Relaxed structures from a DFT study of the reaction Ga-N-H* + SiH2Cl2 → Ga-N-SiH2Cl* + HCl (next cycle's ligand exchange; following N-H* + GaMe3 → N-GaMe2* + CH4 and then N-GaMe2* + NH3 → N-GaMe(NH2)* + CH4 and then N-GaMe(NH2)* + NH3 → N-Ga(NH2)2* + CH4; the grafted Ga is bonded to one N and one NH2 of the surface) on β-Si3N4(0001) with 6.0 NH2 and 6.0 NH per nm²

They can include metastable forms, forms that only their symmetry keeps from distorting, and reference structures, such as a clean host or a free molecule. Many lattices were held, and may come from another functional. Learned potentials proposed many of the starting structures, and made any amorphous part.

A slab (2 Cl, 1 Ga, 50 H, 71 N and 46 Si atoms), relaxed in r2SCAN+rVV10 with the first 60 atoms held:
170
Lattice="13.1581 0 0 -6.5791 11.3953 0 0 0 27.5" pbc="T T F"
H 10.907 0.976 6
H 6.859 1.361 6
H 1.971 1.461 6
H 4.328 4.775 6
H 0.28 5.159 6
H 8.55 5.26 6
H -2.251 8.573 6
H 6.859 8.958 6
H 1.971 9.058 6
H 4.546 1.866 6.36
H -0.657 2.727 6.36
H 9.268 3.005 6.359
H -2.033 5.664 6.36
H 5.922 6.525 6.36
H 2.69 6.803 6.359
H 4.546 9.463 6.36
H -0.657 10.323 6.36
H -3.89 10.602 6.359
N 8.772 0 7.197
Si 10.487 0.212 7.197
Si 7.731 1.378 7.197
Si 1.52 2.207 7.197
N -0.203 2.392 7.197
N 4.609 2.426 7.197
N 8.752 2.779 7.197
N 2.193 3.798 7.197
Si 3.908 4.011 7.197
Si 1.152 5.177 7.197
Si 8.099 6.006 7.197
N -1.97 6.225 7.197
N 6.376 6.19 7.197
N 2.173 6.577 7.197
N -4.386 7.597 7.197
Si -2.672 7.809 7.197
Si 7.731 8.975 7.197
Si 1.52 9.804 7.197
N -0.203 9.989 7.197
N 4.609 10.023 7.197
N -4.406 10.375 7.197
N 4.386 0 8.649
N 10.985 1.02 8.649
N 1.97 1.372 8.649
N 6.782 1.406 8.649
Si 5.059 1.591 8.649
Si -1.152 2.42 8.649
Si 9.251 3.586 8.649
N -2.193 3.798 8.649
N 4.406 4.818 8.649
N 0.203 5.205 8.649
N 8.549 5.171 8.649
Si -1.52 5.39 8.649
Si 5.427 6.218 8.649
Si 2.672 7.384 8.649
N 4.386 7.597 8.649
N -2.173 8.617 8.649
N 1.97 8.969 8.649
N 6.782 9.003 8.649
Si 5.059 9.188 8.649
Si -1.152 10.017 8.649
Si -3.908 11.183 8.649
Si 10.504 0.191 10.102
Si 7.744 1.389 10.099
Si 1.504 2.21 10.099
N -0.219 2.398 10.092
N 4.62 2.416 10.088
N 8.763 2.792 10.094
N 2.193 3.8 10.126
Si 3.914 3.998 10.099
Si 1.157 5.186 10.099
Si 8.086 6.015 10.099
N -1.965 6.212 10.092
N 6.357 6.193 10.101
N 2.184 6.587 10.093
N -4.392 7.605 10.123
Si -2.67 7.799 10.101
Si 7.724 8.992 10.119
Si 1.508 9.808 10.087
N -0.213 9.984 10.091
N 4.619 9.996 10.121
N -4.404 10.39 10.089
N 2.199 11.393 10.125
N 1.953 1.378 11.547
Si 5.087 1.573 11.534
Si 9.241 3.615 11.547
N 8.538 5.188 11.548
Si 2.677 7.395 11.545
N 1.952 8.968 11.543
Si -1.166 9.995 11.547
Si -3.899 11.206 11.535
N 11.001 0.997 11.55
N 6.803 1.42 11.55
Si -1.166 2.412 11.551
N -2.196 3.802 11.65
N 4.408 4.798 11.56
N 0.215 5.227 11.554
Si -1.508 5.392 11.556
Si 5.421 6.205 11.566
N -2.158 8.59 11.553
N 6.798 9.031 11.595
Si 5.073 9.201 11.627
N -2.181 11.389 11.61
N 4.388 7.595 11.675
N 4.552 2.412 12.91
N -0.152 2.45 12.928
N 8.72 2.758 12.929
N 6.425 6.195 12.948
N -2.005 6.257 12.943
N 2.185 6.521 12.944
Si 1.525 9.862 12.948
N -0.163 10.021 12.938
N -4.36 10.345 12.916
Si 10.49 0.223 13.019
Si 7.71 1.386 13.03
Si 1.54 2.201 13.015
Si 3.901 3.976 12.997
Si 1.143 5.152 13.013
Si 8.122 6.015 13.016
Si -2.68 7.828 13.025
N 4.522 10.021 13.031
N -4.382 7.596 13.139
Si 7.772 8.997 13.055
N 8.774 0.025 13.153
N 2.195 3.796 13.168
H 4.14 1.78 13.598
H -0.442 3.197 13.566
H -2.423 5.626 13.627
H 2.971 6.405 13.582
H -3.612 10.318 13.609
H -0.498 10.715 13.611
H 9.415 2.842 13.662
H 6.016 6.685 13.743
H 1.799 7.95 14.252
N 10.981 1.088 14.429
N 6.722 1.292 14.427
N 2.101 1.379 14.419
H 11.828 1.638 14.364
N 0.146 5.083 14.418
N 8.68 5.2 14.437
N -2.276 8.729 14.429
N 2.032 8.942 14.385
N 4.388 4.765 14.456
H 1.838 0.414 14.561
H 6.01 1.993 14.573
H 5.388 4.813 14.617
H -0.533 5.82 14.554
Ga 4.045 9.102 14.643
N 7.058 9.184 14.595
H 8.27 4.303 14.657
H -1.321 8.948 14.663
H 6.565 10.061 14.721
H 4.41 6.62 14.926
H 10.285 1.504 15.03
H 6.53 8.426 15.026
H -2.855 8.587 15.244
H 1.571 9.267 15.234
H 7.13 0.989 15.305
H 2.048 1.906 15.281
H 3.928 4.383 15.274
H 0.63 4.864 15.279
H 8.697 5.793 15.259
N 4.737 7.505 15.314
H 4.697 11.103 15.888
H 2.221 11.378 15.852
N 4.25 10.248 16.24
H 4.502 7.464 16.304
H 4.902 9.79 16.877
Si 2.66 10.906 17.184
Cl 2.18 8.931 17.736
Cl 7.364 0.369 18.01
H 10.082 0.271 18.128

A slab (1 Cl, 1 Ga, 49 H, 71 N and 46 Si atoms), relaxed in r2SCAN+rVV10 with the first 60 atoms held:
168
Lattice="13.1581 0 0 -6.5791 11.3953 0 0 0 27.5" pbc="T T F"
H 10.907 0.976 6
H 6.859 1.361 6
H 1.971 1.461 6
H 4.328 4.775 6
H 0.28 5.159 6
H 8.55 5.26 6
H -2.251 8.573 6
H 6.859 8.958 6
H 1.971 9.058 6
H 4.546 1.866 6.36
H -0.657 2.727 6.36
H 9.268 3.005 6.359
H -2.033 5.664 6.36
H 5.922 6.525 6.36
H 2.69 6.803 6.359
H 4.546 9.463 6.36
H -0.657 10.323 6.36
H -3.89 10.602 6.359
N 8.772 0 7.197
Si 10.487 0.212 7.197
Si 7.731 1.378 7.197
Si 1.52 2.207 7.197
N -0.203 2.392 7.197
N 4.609 2.426 7.197
N 8.752 2.779 7.197
N 2.193 3.798 7.197
Si 3.908 4.011 7.197
Si 1.152 5.177 7.197
Si 8.099 6.006 7.197
N -1.97 6.225 7.197
N 6.376 6.19 7.197
N 2.173 6.577 7.197
N -4.386 7.597 7.197
Si -2.672 7.809 7.197
Si 7.731 8.975 7.197
Si 1.52 9.804 7.197
N -0.203 9.989 7.197
N 4.609 10.023 7.197
N -4.406 10.375 7.197
N 4.386 0 8.649
N 10.985 1.02 8.649
N 1.97 1.372 8.649
N 6.782 1.406 8.649
Si 5.059 1.591 8.649
Si -1.152 2.42 8.649
Si 9.251 3.586 8.649
N -2.193 3.798 8.649
N 4.406 4.818 8.649
N 0.203 5.205 8.649
N 8.549 5.171 8.649
Si -1.52 5.39 8.649
Si 5.427 6.218 8.649
Si 2.672 7.384 8.649
N 4.386 7.597 8.649
N -2.173 8.617 8.649
N 1.97 8.969 8.649
N 6.782 9.003 8.649
Si 5.059 9.188 8.649
Si -1.152 10.017 8.649
Si -3.908 11.183 8.649
N 8.774 0.001 10.12
Si 10.497 0.2 10.097
Si 7.742 1.392 10.097
Si 1.507 2.208 10.1
N -0.217 2.399 10.091
N 4.612 2.408 10.089
N 8.758 2.798 10.095
N 2.192 3.798 10.122
Si 3.912 3.998 10.106
Si 1.159 5.187 10.102
Si 8.085 6.011 10.1
N -1.96 6.213 10.096
N 6.36 6.193 10.099
N 2.183 6.59 10.096
N -4.387 7.602 10.132
Si -2.665 7.797 10.102
Si 7.731 8.988 10.102
Si 1.51 9.809 10.091
N -0.215 9.978 10.095
N 4.616 10.008 10.106
N -4.403 10.388 10.095
N 10.988 1.018 11.535
N 6.793 1.408 11.541
Si 5.075 1.561 11.534
Si 2.678 7.4 11.55
N 1.971 8.979 11.545
N 1.954 1.373 11.552
Si -1.16 2.415 11.551
Si 9.244 3.614 11.554
N 4.406 4.793 11.564
N 0.224 5.236 11.562
N 8.54 5.192 11.555
Si -1.498 5.391 11.561
Si 5.41 6.199 11.558
N -2.164 8.589 11.563
N 6.787 9.013 11.56
Si 5.061 9.207 11.596
Si -1.155 9.989 11.559
Si -3.915 11.196 11.556
N -2.192 11.37 11.639
N -2.191 3.805 11.651
N 4.389 7.601 11.657
N -0.144 2.428 12.928
N 4.564 2.4 12.909
N 8.719 2.761 12.936
N 6.425 6.214 12.931
N -2.011 6.25 12.949
N -0.138 10.003 12.946
N -4.418 10.326 12.947
Si 10.492 0.244 13.002
Si 7.71 1.386 13.01
Si 1.552 2.22 13.014
Si 3.927 3.969 13.036
Si 1.166 5.165 13.019
Si 8.111 6.002 13.026
N 2.189 6.543 12.954
Si -2.68 7.819 13.026
Si 7.729 8.952 12.998
Si 1.564 9.853 12.972
N 4.566 10.062 12.991
N 8.78 0.035 13.147
N 2.209 3.809 13.143
N 8.769 7.593 13.187
H 4.164 1.773 13.606
H 9.495 2.68 13.598
H -0.468 3.13 13.597
H -2.429 5.609 13.625
H 2.938 6.564 13.648
H -3.65 10.265 13.618
H -0.462 10.715 13.607
H 5.921 6.525 13.755
N 6.725 1.264 14.418
N 10.86 1.255 14.353
N 2.126 1.418 14.422
N 0.173 5.086 14.428
N 8.666 5.189 14.44
N -2.255 8.74 14.423
N 2.138 9.033 14.435
H 11.81 1.546 14.531
N 4.508 4.525 14.544
H 1.811 8.068 14.466
N 6.737 9.022 14.471
H 1.871 0.466 14.627
H 6.021 1.968 14.595
H 8.387 4.232 14.605
H 5.518 4.432 14.605
H -0.502 5.823 14.58
H -1.281 8.977 14.553
Ga 4.38 9.117 14.632
H 4.288 5.479 14.839
H 6.751 9.969 14.841
H 10.322 1.085 15.191
H 2.276 1.983 15.245
H 7.148 8.437 15.194
H 1.774 9.535 15.246
H 7.214 0.998 15.265
H 0.661 4.837 15.279
H 8.723 5.732 15.289
N 4.333 7.328 15.264
H -2.683 8.438 15.288
H 5.147 7.18 15.86
H 3.546 7.251 15.907
H 4.967 11.12 16.009
N 4.558 10.214 16.203
Cl 1.703 11.042 17.343
Si 3.609 10.14 17.579
H 3.268 8.739 17.91
H 4.172 10.857 18.743

A slab (1 Cl, 1 Ga, 49 H, 71 N and 46 Si atoms), relaxed in r2SCAN+rVV10 with the first 60 atoms held:
168
Lattice="13.1581 0 0 -6.5791 11.3953 0 0 0 27.5" pbc="T T F"
H 10.907 0.976 6
H 6.859 1.361 6
H 1.971 1.461 6
H 4.328 4.775 6
H 0.28 5.159 6
H 8.55 5.26 6
H -2.251 8.573 6
H 6.859 8.958 6
H 1.971 9.058 6
H 4.546 1.866 6.36
H -0.657 2.727 6.36
H 9.268 3.005 6.359
H -2.033 5.664 6.36
H 5.922 6.525 6.36
H 2.69 6.803 6.359
H 4.546 9.463 6.36
H -0.657 10.323 6.36
H -3.89 10.602 6.359
N 8.772 0 7.197
Si 10.487 0.212 7.197
Si 7.731 1.378 7.197
Si 1.52 2.207 7.197
N -0.203 2.392 7.197
N 4.609 2.426 7.197
N 8.752 2.779 7.197
N 2.193 3.798 7.197
Si 3.908 4.011 7.197
Si 1.152 5.177 7.197
Si 8.099 6.006 7.197
N -1.97 6.225 7.197
N 6.376 6.19 7.197
N 2.173 6.577 7.197
N -4.386 7.597 7.197
Si -2.672 7.809 7.197
Si 7.731 8.975 7.197
Si 1.52 9.804 7.197
N -0.203 9.989 7.197
N 4.609 10.023 7.197
N -4.406 10.375 7.197
N 4.386 0 8.649
N 10.985 1.02 8.649
N 1.97 1.372 8.649
N 6.782 1.406 8.649
Si 5.059 1.591 8.649
Si -1.152 2.42 8.649
Si 9.251 3.586 8.649
N -2.193 3.798 8.649
N 4.406 4.818 8.649
N 0.203 5.205 8.649
N 8.549 5.171 8.649
Si -1.52 5.39 8.649
Si 5.427 6.218 8.649
Si 2.672 7.384 8.649
N 4.386 7.597 8.649
N -2.173 8.617 8.649
N 1.97 8.969 8.649
N 6.782 9.003 8.649
Si 5.059 9.188 8.649
Si -1.152 10.017 8.649
Si -3.908 11.183 8.649
Si 10.501 0.191 10.099
Si 7.745 1.391 10.096
Si 1.505 2.21 10.098
N -0.219 2.396 10.092
N 4.619 2.417 10.088
N 8.761 2.793 10.093
N 2.193 3.801 10.126
Si 3.913 4 10.1
Si 1.157 5.187 10.1
Si 8.085 6.012 10.1
N -1.965 6.211 10.093
N 6.356 6.194 10.102
N 2.183 6.589 10.095
N 8.766 7.603 10.123
Si -2.671 7.797 10.1
Si 7.725 8.991 10.119
Si 1.509 9.808 10.088
N -0.213 9.982 10.091
N 4.619 9.998 10.12
N -4.403 10.389 10.088
N 2.197 11.393 10.124
N 10.991 1.002 11.543
N 1.959 1.379 11.546
N 6.801 1.418 11.545
Si 5.085 1.571 11.532
Si 2.677 7.395 11.548
N 1.956 8.97 11.545
Si -1.164 9.992 11.547
Si -3.897 11.206 11.533
Si -1.167 2.41 11.551
Si 9.239 3.611 11.554
N 10.961 3.8 11.648
N 4.406 4.801 11.561
N 0.214 5.224 11.554
N 8.532 5.183 11.55
Si -1.51 5.389 11.557
Si 5.421 6.209 11.569
N -2.158 8.589 11.552
N 6.799 9.034 11.596
Si 5.075 9.207 11.628
N -2.179 11.387 11.611
N 4.387 7.6 11.677
N -0.154 2.423 12.928
N 4.556 2.412 12.91
N 8.729 2.754 12.938
N -2.005 6.254 12.945
N 2.177 6.523 12.946
N -0.161 10.013 12.939
N -4.358 10.349 12.917
Si 10.49 0.235 13.012
Si 7.714 1.387 13.016
Si 1.538 2.199 13.011
Si 3.898 3.975 12.995
Si 1.14 5.149 13.014
Si 8.117 6.015 13.017
N 6.42 6.201 12.952
Si -2.683 7.823 13.02
Si 1.529 9.858 12.951
N 4.537 10.038 13.032
N -4.384 7.596 13.133
Si 7.774 9 13.055
N 8.773 0.023 13.162
N 2.193 3.793 13.167
H 4.145 1.78 13.598
H 9.503 2.684 13.603
H -0.48 3.119 13.6
H -2.442 5.625 13.621
H 2.959 6.417 13.591
H -3.605 10.313 13.604
H -0.496 10.71 13.608
H 6.002 6.697 13.745
H 1.767 7.978 14.325
N 6.719 1.273 14.418
N 10.859 1.253 14.358
N 2.104 1.381 14.422
N 0.147 5.079 14.422
N 8.692 5.205 14.429
N -2.277 8.731 14.423
N 2.039 8.963 14.408
H 11.817 1.515 14.54
N 4.381 4.754 14.462
H 1.848 0.413 14.557
H 6.039 1.999 14.588
H 8.392 4.253 14.588
H 5.381 4.838 14.606
H -0.547 5.804 14.55
Ga 4.078 9.128 14.646
N 7.081 9.176 14.606
H -1.317 8.938 14.65
H 6.607 10.053 14.78
H 4.343 6.607 14.967
H 6.548 8.415 15.02
H 10.33 1.06 15.196
N 4.754 7.495 15.249
H -2.85 8.571 15.241
H 1.595 9.375 15.23
H 7.191 0.988 15.267
H 2.03 1.909 15.282
H 3.945 4.335 15.276
H 0.634 4.868 15.283
H 8.652 5.76 15.274
H 4.771 11.06 16.116
N 4.243 10.206 16.223
H 4.756 7.518 16.265
Cl 1.334 10.793 17.347
Si 3.309 10.064 17.602
H 3.064 8.644 17.939
H 3.826 10.831 18.755

A slab (1 Cl, 1 Ga, 49 H, 71 N and 46 Si atoms), relaxed in r2SCAN+rVV10 with the first 60 atoms held:
168
Lattice="13.1581 0 0 -6.5791 11.3953 0 0 0 27.5" pbc="T T F"
H 10.907 0.976 6
H 6.859 1.361 6
H 1.971 1.461 6
H 4.328 4.775 6
H 0.28 5.159 6
H 8.55 5.26 6
H -2.251 8.573 6
H 6.859 8.958 6
H 1.971 9.058 6
H 4.546 1.866 6.36
H -0.657 2.727 6.36
H 9.268 3.005 6.359
H -2.033 5.664 6.36
H 5.922 6.525 6.36
H 2.69 6.803 6.359
H 4.546 9.463 6.36
H -0.657 10.323 6.36
H -3.89 10.602 6.359
N 8.772 0 7.197
Si 10.487 0.212 7.197
Si 7.731 1.378 7.197
Si 1.52 2.207 7.197
N -0.203 2.392 7.197
N 4.609 2.426 7.197
N 8.752 2.779 7.197
N 2.193 3.798 7.197
Si 3.908 4.011 7.197
Si 1.152 5.177 7.197
Si 8.099 6.006 7.197
N -1.97 6.225 7.197
N 6.376 6.19 7.197
N 2.173 6.577 7.197
N -4.386 7.597 7.197
Si -2.672 7.809 7.197
Si 7.731 8.975 7.197
Si 1.52 9.804 7.197
N -0.203 9.989 7.197
N 4.609 10.023 7.197
N -4.406 10.375 7.197
N 4.386 0 8.649
N 10.985 1.02 8.649
N 1.97 1.372 8.649
N 6.782 1.406 8.649
Si 5.059 1.591 8.649
Si -1.152 2.42 8.649
Si 9.251 3.586 8.649
N -2.193 3.798 8.649
N 4.406 4.818 8.649
N 0.203 5.205 8.649
N 8.549 5.171 8.649
Si -1.52 5.39 8.649
Si 5.427 6.218 8.649
Si 2.672 7.384 8.649
N 4.386 7.597 8.649
N -2.173 8.617 8.649
N 1.97 8.969 8.649
N 6.782 9.003 8.649
Si 5.059 9.188 8.649
Si -1.152 10.017 8.649
Si -3.908 11.183 8.649
N 8.774 0.002 10.121
Si 10.496 0.203 10.097
Si 7.743 1.394 10.098
Si 1.508 2.209 10.099
N -0.215 2.4 10.089
N 4.613 2.408 10.089
N 8.759 2.8 10.098
N 2.192 3.799 10.123
Si 3.913 3.998 10.107
Si 1.158 5.187 10.102
Si 8.086 6.008 10.103
N -1.959 6.214 10.097
N 6.361 6.192 10.098
N 2.182 6.589 10.094
N -4.388 7.601 10.135
Si -2.666 7.797 10.103
Si 7.731 8.988 10.101
Si 1.509 9.809 10.091
N -0.216 9.977 10.096
N 4.613 10.009 10.103
N -4.404 10.388 10.094
N 10.989 1.021 11.535
N 1.958 1.375 11.549
N 6.796 1.412 11.546
Si 5.077 1.561 11.534
Si -1.157 2.418 11.549
Si 2.677 7.398 11.547
N 1.968 8.976 11.542
Si 9.249 3.614 11.56
N 4.41 4.79 11.566
N 0.225 5.242 11.564
N 8.536 5.19 11.562
Si -1.498 5.395 11.564
Si 5.41 6.199 11.555
N 4.387 7.597 11.645
N -2.168 8.589 11.565
N 6.781 9.015 11.557
Si 5.054 9.202 11.588
Si -1.156 9.987 11.56
Si -3.912 11.198 11.553
N -2.189 11.37 11.638
N -2.188 3.809 11.65
N -0.137 2.437 12.921
N 4.563 2.394 12.912
N 8.743 2.75 12.944
N 6.419 6.228 12.931
N -2.022 6.254 12.95
N -0.136 10.002 12.946
N -4.417 10.327 12.94
Si 10.498 0.241 13.003
Si 7.72 1.384 13.01
Si 1.557 2.223 13.011
Si 3.934 3.967 13.039
Si 1.169 5.165 13.021
Si 8.103 6.006 13.032
N 2.194 6.543 12.954
Si -2.691 7.823 13.029
Si 7.721 8.96 12.993
Si 1.567 9.85 12.969
N 4.55 10.05 12.978
N 8.783 0.03 13.148
N 2.215 3.812 13.147
N 8.755 7.601 13.199
H 4.147 1.768 13.601
H 9.516 2.654 13.61
H -0.47 3.122 13.602
H -2.437 5.614 13.628
H 2.952 6.557 13.639
H -3.652 10.268 13.616
H -0.46 10.714 13.607
H 5.908 6.524 13.758
N 10.907 1.209 14.372
N 6.729 1.27 14.422
N 2.136 1.419 14.418
H 11.887 1.455 14.443
N 0.174 5.09 14.427
N 8.651 5.187 14.443
N -2.263 8.746 14.424
N 2.138 9.022 14.432
N 4.528 4.518 14.543
H 1.805 8.059 14.458
N 6.722 9.114 14.47
H 1.86 0.475 14.633
H 6.014 1.972 14.562
H 8.402 4.216 14.573
H 5.538 4.414 14.593
H -0.511 5.817 14.578
H -1.289 8.979 14.554
Ga 4.426 9.127 14.63
H 6.78 10.102 14.719
H 4.328 5.478 14.836
H 10.607 0.757 15.231
H 2.252 1.991 15.243
N 4.396 7.328 15.244
H 7.164 8.616 15.242
H 1.768 9.521 15.238
H 7.255 1.111 15.273
H 0.646 4.823 15.28
H 8.633 5.711 15.307
H -2.701 8.457 15.288
H 3.595 7.238 15.867
H 5.196 7.205 15.864
N 4.324 10.205 16.252
H -0.011 0.101 16.462
H 3.551 9.845 16.807
Si 5.62 10.653 17.229
Cl 6.824 9.054 17.889
H 5.202 11.319 18.481

A slab (1 Cl, 1 Ga, 49 H, 71 N and 46 Si atoms), relaxed in r2SCAN+rVV10 with the first 60 atoms held:
168
Lattice="13.1581 0 0 -6.5791 11.3953 0 0 0 27.5" pbc="T T F"
H 10.907 0.976 6
H 6.859 1.361 6
H 1.971 1.461 6
H 4.328 4.775 6
H 0.28 5.159 6
H 8.55 5.26 6
H -2.251 8.573 6
H 6.859 8.958 6
H 1.971 9.058 6
H 4.546 1.866 6.36
H -0.657 2.727 6.36
H 9.268 3.005 6.359
H -2.033 5.664 6.36
H 5.922 6.525 6.36
H 2.69 6.803 6.359
H 4.546 9.463 6.36
H -0.657 10.323 6.36
H -3.89 10.602 6.359
N 8.772 0 7.197
Si 10.487 0.212 7.197
Si 7.731 1.378 7.197
Si 1.52 2.207 7.197
N -0.203 2.392 7.197
N 4.609 2.426 7.197
N 8.752 2.779 7.197
N 2.193 3.798 7.197
Si 3.908 4.011 7.197
Si 1.152 5.177 7.197
Si 8.099 6.006 7.197
N -1.97 6.225 7.197
N 6.376 6.19 7.197
N 2.173 6.577 7.197
N -4.386 7.597 7.197
Si -2.672 7.809 7.197
Si 7.731 8.975 7.197
Si 1.52 9.804 7.197
N -0.203 9.989 7.197
N 4.609 10.023 7.197
N -4.406 10.375 7.197
N 4.386 0 8.649
N 10.985 1.02 8.649
N 1.97 1.372 8.649
N 6.782 1.406 8.649
Si 5.059 1.591 8.649
Si -1.152 2.42 8.649
Si 9.251 3.586 8.649
N -2.193 3.798 8.649
N 4.406 4.818 8.649
N 0.203 5.205 8.649
N 8.549 5.171 8.649
Si -1.52 5.39 8.649
Si 5.427 6.218 8.649
Si 2.672 7.384 8.649
N 4.386 7.597 8.649
N -2.173 8.617 8.649
N 1.97 8.969 8.649
N 6.782 9.003 8.649
Si 5.059 9.188 8.649
Si -1.152 10.017 8.649
Si -3.908 11.183 8.649
N 8.773 0.001 10.119
Si 10.496 0.198 10.098
Si 7.743 1.393 10.097
Si 1.505 2.208 10.099
N -0.216 2.398 10.09
N 4.614 2.411 10.089
N 8.757 2.798 10.095
N 2.193 3.799 10.131
Si 3.913 3.997 10.098
Si 1.156 5.188 10.102
Si 8.086 6.009 10.103
N -1.963 6.213 10.094
N 6.359 6.193 10.1
N 2.183 6.588 10.096
N -4.389 7.601 10.133
Si -2.667 7.798 10.103
Si 7.729 8.988 10.106
Si 1.51 9.808 10.093
N -0.216 9.978 10.095
N 4.614 10.004 10.107
N -4.402 10.388 10.093
N 10.987 1.014 11.535
N 6.796 1.417 11.545
Si 5.081 1.566 11.536
Si -1.166 2.413 11.547
N 1.966 8.975 11.544
Si -3.901 11.199 11.546
N 1.959 1.374 11.551
Si 9.243 3.608 11.559
N -2.195 3.804 11.645
N 4.411 4.799 11.556
N 0.214 5.227 11.557
N 8.53 5.184 11.56
Si -1.509 5.39 11.559
Si 5.415 6.211 11.56
Si 2.672 7.4 11.552
N -2.168 8.592 11.562
N 6.787 9.02 11.566
Si 5.058 9.209 11.604
Si -1.151 9.987 11.561
N -2.181 11.377 11.635
N 4.385 7.598 11.667
N -0.149 2.435 12.921
N 4.551 2.414 12.909
N 8.742 2.745 12.942
N 6.419 6.215 12.944
N -2.027 6.25 12.944
N 2.161 6.537 12.943
N -0.137 9.994 12.948
N -4.385 10.331 12.934
Si 10.496 0.234 13.006
Si 7.724 1.377 13.009
Si 1.54 2.211 13.01
Si 3.901 3.982 12.991
Si 1.141 5.162 13.02
Si 8.114 6.006 13.031
Si -2.692 7.822 13.026
Si 7.735 8.979 13.006
Si 1.566 9.839 12.981
N 4.554 10.049 12.992
N 8.78 0.023 13.14
N 2.197 3.804 13.174
N 8.755 7.604 13.183
H 4.135 1.786 13.598
H 9.521 2.643 13.602
H -0.485 3.119 13.6
H -2.45 5.617 13.625
H -3.611 10.25 13.597
H -0.466 10.696 13.617
H 2.888 6.523 13.652
H 6.001 6.714 13.726
N 10.876 1.226 14.366
N 6.724 1.269 14.415
N 2.111 1.391 14.418
N 4.433 4.755 14.446
N 0.146 5.085 14.425
N 8.672 5.188 14.438
N -2.267 8.737 14.426
N 2.16 9.031 14.435
H 1.886 0.413 14.531
H 11.851 1.469 14.483
H 8.426 4.212 14.54
N 6.766 9.136 14.471
H 6.041 2 14.557
H 5.44 4.758 14.572
H -0.54 5.813 14.564
H 1.832 8.077 14.556
H -1.29 8.948 14.576
Ga 4.389 9.158 14.681
H 6.777 10.11 14.763
H 4.342 6.557 14.899
H 10.504 0.814 15.22
H 7.135 8.583 15.241
H 7.243 1.086 15.266
H 2.034 1.902 15.286
H 3.989 4.365 15.27
H 0.624 4.85 15.284
H 8.547 5.698 15.304
H -2.721 8.439 15.28
H 1.923 9.578 15.261
N 4.468 7.419 15.444
N 4.262 10.325 16.178
H 5.076 10.908 16.346
Si 5.022 7.047 16.978
H 4.126 9.799 17.036
Cl 7.131 7.142 17.218
H 4.718 5.642 17.34
H 4.559 7.96 18.045
